{"formula": "YGeSbTe₄", "sg": "Pnma", "xc": "DFT (r2SCAN)", "mass per unit volume [g/cm3]": 5.41, "cohesive energy [eV/atom]": 3.43}
{"formula": "BiAlMoO₆", "sg": "Pna2₁", "xc": "r2SCAN+U", "mass per unit volume [g/cm3]": 6.79, "E_hull (compound itself excluded from the hull) [meV per atom]": 35}
{"formula": "purple plague (AuAl₂)", "xc": "DFT (r2SCAN)", "mass per unit volume [g/cm3]": 7.68, "E_hull (compound itself excluded from the hull) [meV per atom]": -183, "cohesive energy [eV/atom]": 4.02, "density of states at the Fermi level [per eV per atom]": 0.29, "experiment": "density 7.5 g/cm³ (C1)"}
{"formula": "Al3SiP2ON7", "sg": "Pm", "xc": "DFT (r2SCAN)", "mass per unit volume [g/cm3]": 3.14, "E_hull (compound itself excluded from the hull) [meV per atom]": 51, "cohesive energy [eV/atom]": 5.50}
{"formula": "Hf₂AsTe₂", "sg": "R-3m", "xc": "r2SCAN+rVV10", "mass per unit volume [g/cm3]": 8.85, "E_hull (compound itself excluded from the hull) [meV per atom]": -7, "cohesive energy [eV/atom]": 5.35, "density of states at the Fermi level [per eV per atom]": 0.29}
{"formula": "ZrGe₃", "sg": "Cmcm", "xc": "DFT (r2SCAN)", "mass per unit volume [g/cm3]": 6.99, "E_hull (compound itself excluded from the hull) [meV per atom]": 99, "cohesive energy [eV/atom]": 4.70, "density of states at the Fermi level [per eV per atom]": 0.24}
{"formula": "BeGa₂O₄", "sg": "Pnma", "xc": "DFT (r2SCAN)", "mass per unit volume [g/cm3]": 5.36, "E_hull (compound itself excluded from the hull) [meV per atom]": 70, "cohesive energy [eV/atom]": 5.25}
{"formula": "Bi₂GeO₅", "sg": "Cmc2₁", "xc": "DFT (PBEsol)", "mass per unit volume [g/cm3]": 8.21}
{"formula": "PtAu₄", "sg": "I4/mmm", "xc": "DFT (r2SCAN)", "mass per unit volume [g/cm3]": 19.16, "E_hull (compound itself excluded from the hull) [meV per atom]": 20, "cohesive energy [eV/atom]": 3.82, "density of states at the Fermi level [per eV per atom]": 0.35}
{"formula": "LuPd₂Cu₂", "sg": "Cmmm", "xc": "DFT (PBEsol)", "mass per unit volume [g/cm3]": 11.55, "E_hull (compound itself excluded from the hull) [meV per atom]": 56, "density of states at the Fermi level [per eV per atom]": 0.28}
{"formula": "CuBS₂", "sg": "P-4m2", "xc": "DFT (r2SCAN)", "mass per unit volume [g/cm3]": 4.08, "E_hull (compound itself excluded from the hull) [meV per atom]": 95, "cohesive energy [eV/atom]": 4.35}
{"formula": "Zn₃BeS₄", "sg": "I-42m", "xc": "DFT (r2SCAN)", "mass per unit volume [g/cm3]": 3.81, "E_hull (compound itself excluded from the hull) [meV per atom]": 12, "cohesive energy [eV/atom]": 3.53}